r²SCAN+rVV10 run on zero-bias MIM junction of FE Hf0.5Zr0.5O2(111) (Pca2_1) with Ru(0001) on both sides, 6 cation planes thick, ordered alloy, hcp Ru strained to fit the film, single domain, polarization counted from cubic fluorite, with Ga in place of all the outermost cations and 1/2 O removed for each outermost cation at its top interface, polarized away from the top interface, at the interface that the polarization points toward (remark: not checked against measurements) finished: N_contacts/A for O(film)–Ru(electrode) = 6.6 per nm², minimum O(film)–Ru(electrode) interatomic distance d_min = 2.04 angstrom, average O–Ru contact length (O in the film, Ru in the electrode) = 2.09 angstrom, N_contacts/A for Zr(film)–Ru(electrode) = 17.7 per nm², minimum Zr(film)–Ru(electrode) interatomic distance d_min = 2.97 angstrom, average Zr–Ru contact length (Zr in the film, Ru in the electrode) = 3.42 angstrom
r²SCAN+rVV10 run on a shorted capacitor of polar (Pca21) HfO2 (111) between Ru(0001) electrodes, 10 cation planes thick, hcp Ru strained to fit the film, abrupt single-domain model, polarization counted from cubic fluorite, at the interface that the polarization points away from (remark: not checked against measurements) finished: N_contacts/A for O(film)–Ru(electrode) = 11.1 per nm², minimum O(film)–Ru(electrode) interatomic distance d_min = 1.98 angstrom, average O–Ru contact length (O in the film, Ru in the electrode) = 2.21 angstrom, N_contacts/A for Hf(film)–Ru(electrode) = 33.4 per nm², minimum Hf(film)–Ru(electrode) interatomic distance d_min = 2.97 angstrom, average Hf–Ru contact length (Hf in the film, Ru in the electrode) = 3.44 angstrom